Na2RuCl6 [R-3], on the lattice of Na2RuBr6
functional: rVV10+SOC
DOS near E_F (about ±0.2 eV): 0.684 states/eV per atom
largest on-site spin moment: 1.443 Bohr magnetons
maximum absolute m_orb over all atomic sites: 0.268 Bohr magnetons

Ca₂Pd₃Si [R3̄m, no. 166]
functional: SCAN+rVV10
DOS near E_F (about ±0.2 eV): 0.307 states/eV per atom

CaF2-type PtAl₂
functional: mBEEF
DOS near E_F (about ±0.2 eV): 0.377 states/eV per atom
⟨v_F⟩: 10.35 10⁵ m/s

ordered HfS₁.₅Te₀.₅ [P3m1, no. 156]
functional: rSCAN
DOS near E_F (about ±0.2 eV): 0.200 states/eV per atom

TaMn [Pm-3m]
functional: AM05
DOS near E_F (about ±0.2 eV): 0.286 states/eV per atom
⟨v_F⟩: 6.029 10⁵ m/s

ScPt₂Sn [P4/mmm, no. 123]
functional: LDA
DOS near E_F (about ±0.2 eV): 0.488 states/eV per atom
⟨v_F⟩: 5.391 10⁵ m/s

MoGeO₂ [C2/m, no. 12]
functional: LDA+SOC
remark: doubtful
DOS near E_F (about ±0.2 eV): 0.337 states/eV per atom

HfZrB4 [P6/mmm]
functional: mBEEF
DOS near E_F (about ±0.2 eV): 0.104 states/eV per atom

CuAl₂ [Cmmm, no. 65]
functional: r2SCAN-L
DOS near E_F (about ±0.2 eV): 0.354 states/eV per atom

IrCoCu2Al4 [Cmm2]
functional: HSE06
DOS near E_F (about ±0.2 eV): 0.059 states/eV per atom

LaNiCuGa [R3m, no. 160]
functional: rev-vdW-DF2
DOS near E_F (about ±0.2 eV): 0.708 states/eV per atom
⟨v_F⟩: 3.939 10⁵ m/s

Mn₂GeSe₄ [Cmmm, no. 65], using the Mn₂SnSe₄ cell parameters
functional: r2SCAN+rVV10
DOS near E_F (about ±0.2 eV): 0.196 states/eV per atom
largest on-site spin moment: 4.418 Bohr magnetons

Ti₃FeRh₂ [P4/mmm, no. 123]
functional: WC
remark: doubtful
DOS near E_F (about ±0.2 eV): 0.902 states/eV per atom

ZrTe [P-6m2], -0.75% uniaxial strain along [11-20]
functional: LAK
DOS near E_F (about ±0.2 eV): 0.143 states/eV per atom
strain energy: 0.416 meV per atom
applied uniaxial stress (σ > 0 for tension): -0.690 GPa

Ti₅Ag₃ [P4̄m2, no. 115]
functional: HISS
DOS near E_F (about ±0.2 eV): 0.410 states/eV per atom
electron spin polarization in an energy window around E_F: 14.76 %
largest on-site spin moment: 1.467 Bohr magnetons

MgPd₃Cu₂ [P3̄m1, no. 164]
functional: PBEsol+SOC
DOS near E_F (about ±0.2 eV): 0.226 states/eV per atom